* hydroxylated monoclinic HfO2(001), with 7.6 bridging OH per nm², reaction O-H* + GaMe3 → O-GaMe2* + CH4 (first ligand exchange), 1.06 nm² supercell: r2SCAN+rVV10 (remark: charges from the smooth valence density) Bader charge of the reacting H atom at the transition state 0.43 e, Bader charge of the reacting Ga atom at the transition state 1.43 e, Bader charge of the reacting C atom at the transition state -0.42 e
* aqueous-phase scission of the silicon–carbon bond in Si(NH2)3-CH2SiH3 (a molecular model for SiCN) by the HF2⁻ ion, extra explicit waters: 3, etchant: 1 M, mechanism: associative: LC-ωPBE-D3(BJ)/SMD//B3LYP-D4 (remark: this method missed its lab check; the change with temperature is unreliable; probably overstates the barrier, as another protonated group would leave first) log10 of the Eyring rate per bond in s⁻¹ (80 °C, 1 mol/L of etchant) -6.7
* CH3NH2* → CH3* + NH2* on Al/Sc-terminated Al3Sc(111): rev-vdW-DF2 (remark: not checked against measurements) reaction energy (each species adsorbed separately) -0.62 eV
* the reaction Ru(EtCp)(dmpd)* → Ru(CH3C(CH)CHC(CH2)CH3)(EtCp)* + H* on Ru(10-15), dmpd: 2,4-dimethylpentadienyl: rev-vdW-DF2 (remark: this method puts whole depositions too far uphill) reaction energy (each species adsorbed separately) -1.50 eV
* gaseous RhBr3, name: rhodium tribromide: CCSD(T)//ωB97X-D3(BJ) (remark: not checked against measurements; a ground state's spin is unsure; not a one-electron transition, so may not be a spectrum's first strong band) anion vertical detachment energy 4.55 eV
* anatase titanium dioxide, point defect W_{i}, Δμ_i = 0 for all elements, relative to the elemental phases: rev-vdW-DF2 with HSE06 band edges (remark: a lower state may be missing; an unsure finite-size correction; not checked against measurements) formation energy with Fermi level in mid gap -4.33 eV, most stable charge with Fermi level in mid gap 6 e
* precursor complex in the gas-phase ligand metathesis of NbCl5 with AlH(CH3)2 giving NbHCl4 and Al(CH3)2Cl, multiplicity: singlet: PW6B95-D3(BJ)//ωB97X-D3(BJ) (remark: not checked against measurements) enthalpy at 298 K relative to the separated reactants -80.5 kJ/mol
* first transition state in the aqueous cleavage of the Si-O bond of SiF2-O in the ring SiF2O(SiH2O)3 (a cluster model of SiO2) by HF2⁻, 3 further explicit waters, etchant at 1 mol/L, associative path; at this point: Si-F forms: B3LYP-D4/C-PCM Si-O distance (bond to the leaving group) 1.610 Å, magnitude of the imaginary frequency 91 cm-1, Si-F distance (forming bond) 2.424 Å, angle between the forming bond and the bond to the leaving group 79 degrees
* AlI3 adsorbed on the Mo(111) surface: optB88-vdW//rev-vdW-DF2 (remark: the same calculation in rev-vdW-DF2 missed its lab check) adsorption energy (negative if bound) -4.56 eV, formation energy (against Al(s), HI(g) and H2(g)) -7.52 eV
* Si(110), with one H on each top Si atom, after replacing 4.8 H per nm² by F, removal of one surface atom as SiF2(g), 1.25 nm² cell: RPBE//r2SCAN+rVV10 (remark: not checked against measurements; an upper bound) removal energy (at the easiest site found, with any ligands taken from the surface) 3.45 eV
* wurtzite zinc oxide, point defect Vac_{Zn}, spin-polarized, total moment 1 μB at charge state -1 and 0 μB at charge state -2: HISS (remark: such values missed their lab check) relaxation energy (charge -1, from the geometry of charge -2) 0.91 eV, Huang Rhys factor (charge -1, from the geometry of charge -2) 28, effective phonon energy (charge -1, along the -1/-2 configuration coordinate) 28 meV, relaxation energy (charge -2, from the geometry of charge -1) 1.08 eV, Huang Rhys factor (charge -2, from the geometry of charge -1) 28, effective phonon energy (charge -2, along the -1/-2 configuration coordinate) 35 meV
* SiO2 on Si0.75Ge0.25(110) strained to Si, Si dangling bond (backed by three Si, a centre of the Pb family) near the interface, 0.8 Å into the Si0.75Ge0.25 from interface 2: TASK (remark: one site in one model; the same calculation in HSE06 failed its lab check on Si and SiC) effective correlation energy U (charge 0) 1.02 eV
* KTaO3 defect pyrochlore, fully optimized at 0 GPa: r2SCAN+rVV10 (remark: not checked against measurements; the defect-pyrochlore cell's phonons weren't tested) energy relative to the perovskite phase 339.4 meV per formula unit
* amorphous form of InGaZnO4, Ga atom (with a share of the trapped electrons; neighbours O at 1.90, 1.91 and 1.95 Å; nearest metal In at 2.95 Å; 1.38 Å from the defect) at an O vacancy (charge 0; the missing O was bonded to 3 In and 1 Ga; nearest metals Ga at 1.4 Å, In at 1.9 Å, In at 2.2 Å, In at 2.6 Å and Ga at 3.4 Å): DFT (r2SCAN) (remark: a learned potential made the glass) gain of s electrons in the atom's sphere (relative to the same atom without the defect) 0.09
* H2S/m-ZrO2(-111) (clean surface), molecular adsorption, coverage 0.75 nm⁻²: HSE06-D3//r2SCAN+rVV10 (remark: not checked against measurements; at best metastable, as a reacted form is lower in r2SCAN+rVV10) adsorption energy (negative if bound) -0.89 eV
* 4H-SiC(0001), with one OH on each top Si atom, reaction OH* + BuSH → SBu* + H2O (BuSH = butanethiol), 0.98 nm² cell, gas at 10 Pa: transition-state theory on r2SCAN+rVV10 (remark: this method missed its lab check on sticking probabilities; a higher saddle may lie on the way; on the hexagonally stacked one of this polytype's two terraces) log10 of the net rate per site in s⁻¹, ignoring competing reactions (150 °C) -35.9, log10 of the net rate per site in s⁻¹, ignoring competing reactions (250 °C) -29.5, log10 of the net rate per site in s⁻¹, ignoring competing reactions (350 °C) -25.2, log10 of the net rate per site in s⁻¹, ignoring competing reactions (450 °C) -22.0
* monoclinic Hf0.5Zr0.5O2, space group P21/c, with Ge substituted on 6.25% of the cation sublattice, +1% biaxial strain relative to the polar phase's (111) plane, lowest-energy orientation for this phase, one Hf15Zr15Ge2O64 SQS cell: DFT (PBEsol) (remark: not checked against measurements; the monoclinic phase is strongly distorted) shortest edge of the pseudocubic cell 5.065 Å, middle edge of the pseudocubic cell 5.165 Å, longest edge of the pseudocubic cell 5.409 Å
* CaPd5 [P6/mmm]: r2SCAN + Boltzmann transport (remark: this method missed its lab check) electron mean free path at 295 K, as ρλ over the phonon-limited resistivity (along a) 5.60 nm, electron mean free path at 295 K, as ρλ over the phonon-limited resistivity (along c) 4.13 nm, current-weighted electron mean free path at 295 K (along a) 6.92 nm, current-weighted electron mean free path at 295 K (along c) 4.85 nm
* the gas-phase dissociative ionization e⁻ + Ta(NMe2)2 → Ta(NMe2)⁺ + NMe2 + 2 e⁻: PBE0-D3(BJ)//ωB97X-D3(BJ) (remark: not checked against measurements; a ground state's spin is unsure) thermochemical threshold energy at 0 K 10.18 eV
* gas-phase reaction SnH2Cl2 → SnH2Cl + Cl: a collision-limit estimate on ωB97M(2)//PBE0-D3(BJ) (remark: not checked against measurements) log10 of an upper bound on the high-pressure rate constant in s⁻¹ (200 °C) -25.2, log10 of an upper bound on the high-pressure rate constant in s⁻¹ (300 °C) -17.8, log10 of an upper bound on the high-pressure rate constant in s⁻¹ (400 °C) -12.7
* bond scission of adsorbed CH3O that gives CH3* and O* on tungsten (110): harmonic transition-state theory on rev-vdW-DF2 (remark: this method missed its lab check on barriers) log10 of the forward rate constant in s⁻¹ (200 °C) 2.7, log10 of the forward rate constant in s⁻¹ (300 °C) 4.7, log10 of the forward rate constant in s⁻¹ (400 °C) 6.1, log10 of the backward rate constant in s⁻¹ (300 °C, per site at unit coverages) -10.4
* SnO + F⁻ channel of DEA to gaseous SnOF: CCSD(T)//ωB97X-D3(BJ) (remark: not checked against measurements) thermochemical threshold energy at 0 K -0.52 eV
* amorphous Nb2O5 network, reaction Nb-O + H2O → Nb-OH + H-O of one molecule with one Nb-O bond, single typical site: bond length 2.05 Å, Nb under attack with 7 O neighbors, departing O with 2 Nb neighbors and a bond angle of 110°: r2SCAN on r2SCAN+rVV10 geometries (remark: barely checked against measurements; a learned potential made the glass; other bonds change too; probably about 0.2 eV too low, to judge by coupled cluster on molecules; the search is unsure in glasses with a metal; the attacked bond doesn't fully break) transition-state energy (relative to the free gas and the empty glass) 0.89 eV
* bond scission of adsorbed CHCHCHCHC(C)O that gives CCHCHCHC(C)O* and H* on iridium (211): optB88-vdW//rev-vdW-DF2 (remark: the same calculation in rev-vdW-DF2 missed its lab check) activation barrier from the adsorbed reactant 0.87 eV
* S substituting for Ti at the (113) twin boundary in C54 TiSi2, substituting on the most compressed Ti site, one solute atom per 0.72 nm², with a the shortest axis and c the longest: DFT (r2SCAN) (remark: not checked against measurements; the solute relaxes over 1 Å off that site) segregation energy from a substitutional site in bulk TiSi2 (negative if bound) -0.54 eV
* low-cristobalite SiO2 (101) facet terminated by single silanols at 4.9/nm², C atom (in C6H16HfN2; bonded to 2 H, N and C; one of 2 alike) of the adsorbed product of the step O-Hf(NEtMe)3* + H → O-Hf(NEtMe)2* + HNEtMe (earlier: Hf(NEtMe)4 binds at O-H and loses NEtMe as HNEtMe), adsorbed at an areal density of 0.61/nm²: HSE06 ΔSCF on r2SCAN+rVV10 geometries (remark: its lab check passed, but had no case like this; the product may have lower forms) core-level C 1s binding energy (from the vacuum level of the adsorbate-free surface, calibrated to one measured line) 290.87 eV
* interstitial H near the interface of Si3N4 on the polar faces of Al0.25Ga0.75N, 1.4 Å into the amorphous Si3N4 from interface 1, the metal face, (0001), of Al0.25Ga0.75N against Si3N4, bonded to 1 N at charge +1, bonded to 1 Si at charge -1, Fermi level at the VBM of Al0.25Ga0.75N, against H2 molecules: hybrid DFT (HSE06) (remark: one site in one model; the defect moves or rebonds away from this site; not checked against measurements) formation energy (charge -1) 3.34 eV
* bare Mo(110) vs. a-SiO2 (4.1 OH/nm²), initial uptake of MoOF4 with no inhibitor, partial pressure of the precursor: 10 Pa: transition-state theory on rev-vdW-DF2//r2SCAN+rVV10 (no better than guessing on published processes) (remark: this method missed its lab check on sticking probabilities; first steps on ideal surfaces, not a film's selectivity; one patch of a glass that a learned potential made; the slab has a lower form; this approach missed its lab check on selectivity; uptake on Mo(110) may be too high) log10 of the uptake rate on Mo(110) over that on SiO2 (250 °C) 0.7, log10 of the uptake rate on Mo(110) over that on SiO2 (400 °C) 1.5, log10 of the uptake rate on Mo(110) over that on SiO2 (550 °C) 2.1
* Σ57 (445)[1-10] symmetric tilt grain boundary in fcc Al: LAK + Landauer transport (remark: the same calculation in r2SCAN missed its lab check) specific resistance 0.297 fΩ m², mean electron reflection probability 28.9 %, Landauer conductance per area 0.9736 ×10¹⁵ S/m²
* bare CoSi2(111), ending in a Si-Co-Si trilayer, Si atom (in CH3Cl2Si; bonded to C and 2 Cl, and to Co of the surface) of reacted SiMeCl3 (split into CH3Cl2Si (on Co and Si) and Cl (on Co and Si)), coverage 0.91 per nm²: r2SCAN+rVV10 (remark: other products may be lower) bond length Si-C 1.86 Å, shortest bond length Si-Cl 2.10 Å, longest bond length Si-Cl 2.27 Å, bond length Si-Co (to the surface) 2.23 Å, height above the adsorbate-free surface's top heavy atom 1.8 Å
* β-silicon nitride, point defect Sn_{Si}, charge -1, spin 1/2, about Cs symmetry, nucleus: N with 2 Si at 1.67 to 1.69 Å and 1 Sn at 2.05 Å, 2.05 Å from the atom with the most spin, mean of 2 alike: hybrid DFT (HSE06) (remark: this charge is never the stable one) isotropic ¹⁴N hyperfine coupling a 50.2 MHz, axial ¹⁴N hyperfine coupling b (A∥ = a + 2b) 5.69 MHz, quadrupole coupling eQVzz/h of ¹⁴N -1.89 MHz, field-gradient asymmetry η 0.02, net spin on the atom (in its Voronoi cell) 0.124 electrons, net s spin on the atom (in its PAW sphere) 0.017 electrons
* one Li adatom on free-standing monolayer 1H-MoS2 with one Mo replaced by Nb, at its adsorption site: r2SCAN+rVV10 (remark: this method missed its lab check) distance from the sheet's mid-plane 3.03 Å